crystal & symmetry & system & observed & functional & remark & result \\
\hline
silicon dioxide(100) surface & P2$_1$/c & outermost layer O, subsurface Si, from the bulk band edges & SiO2 (amorphous): ionisation energy = 9.4 eV & DFT (r2SCAN) & - & VBM depth below vacuum 9.8 eV \\
InAl$_3$Sb$_4$(210) surface & P-43m & outermost layer Sb, subsurface InAl, from the bulk band edges & - & r2SCAN+rVV10 & - & VBM depth below vacuum 4.6 eV \\
beta-tricalcium dinitride & - & H$_\text{i}$ defect, growth conditions most conducive to defect formation & - & r2SCAN with HSE06 band edges & - & midgap formation energy 0.02 eV \\
zinc(II) oxide & - & H$_\text{i}$–H$_\text{i}$ & - & hybrid DFT (HSE06) & - & (2+/0) level relative to the valence band maximum 2.36 eV; (2+/0) level's depth below the conduction band minimum 0.17 eV \\
SrAu$_3$Al$_2$(001) surface & Pnma & outermost layer Au, subsurface Au and 2 Al & - & DFT (r2SCAN) & - & γ$_{surf}$ 1.1 J m-2 \\
SrMg$_2$Pt(100) surface & Cmcm & outermost layer SrMg$_2$Pt, subsurface SrMg$_2$Pt & - & DFT (r2SCAN) & - & outward shift δz of outer Sr atoms with respect to mid-slab -0.07 Å; outward shift δz of outer Pt atoms with respect to mid-slab -0.25 Å; outward shift δz of outer Mg atoms with respect to mid-slab -0.04 Å \\
BaCe$_2$ZnS$_5$(112) surface & I4/mcm & outermost layer a half layer of Zn$_2$S$_2$, subsurface S, from the bulk band edges & - & DFT (r2SCAN) & - & VBM depth below vacuum 4.5 eV \\
BiGaTeO$_6$(10-10) surface & P312 & outermost layer Ga, subsurface 2 O, from the bulk band edges & - & DFT (r2SCAN) & - & VBM depth below vacuum 6.7 eV \\
Mg5Se4S & Immm & Br on Se's site, site 4j at 0.5 0 0.3 & - & hybrid DFT (HSE06) & - & (1+/0) level relative to the valence band maximum 2.68 eV; donor ionization energy (1+/0) 0.01 eV \\
beta-Ga2O3 & C2/m & Cl on O's site next to N on O's site & - & PBE0 & Cl_O–N_O(+4) may not be converged & complex binding energy (Cl$_\text{O}^{•}$ + N$_\text{O}^{•••}$ -> (Cl$_\text{O}$-N$_\text{O}$)$^{••••}$, positive if bound) -1.59 eV \\
stannite-type CCdTS & - & Sn$_\text{Cu}$ defect & - & r2SCAN with HSE06 band edges & further charges may be stable & unpaired-electron count n$_{unp}$ at a net charge of +3 0.00; unpaired-electron count n$_{unp}$ at a net charge of +2 1; unpaired-electron count n$_{unp}$ at a net charge of +1 0.00 \\
Mn$_{0.25}$Nb$_{0.75}$Rh & P4/mmm & random mixed crystal & - & DFT (r2SCAN) & - & mean abs. μ$_{spin}$ in Nb spheres 0.08 Bohr magnetons; mean abs. μ$_{spin}$ in Mn spheres 3.87 Bohr magnetons; mean abs. μ$_{spin}$ in Rh spheres 0.06 Bohr magnetons \\
ScAu & Pm-3m & (100) surface, ending in Au over Sc & - & DFT (r2SCAN) & - & work function φ 4.5 eV \\
27R-SiC & R3m & B on C's site, site 3a at 0 0 0.03, in the growth that favours it most & - & r2SCAN with HSE06 band edges & - & midgap formation energy 1.51 eV \\
antipolar orthorhombic zirconium oxide & - & Vac$_\text{O}$ defect, 8c position, (x, y, z) = (0.13, 0.71, 0.37) & - & hybrid DFT (HSE06) & further charges may be stable & (2+/1+) level relative to the valence band maximum 3.76 eV; (2+/1+) level's depth below the conduction band minimum 1.62 eV; (1+/0) level relative to the valence band maximum 4.20 eV; donor ionization energy (1+/0) 1.18 eV \\
YV$_{0.625}$Ti$_{0.375}$O$_3$ & Pnma & random mixed crystal & - & hybrid DFT (HSE06) & - & computed E$_{gap}$ 1.0 eV \\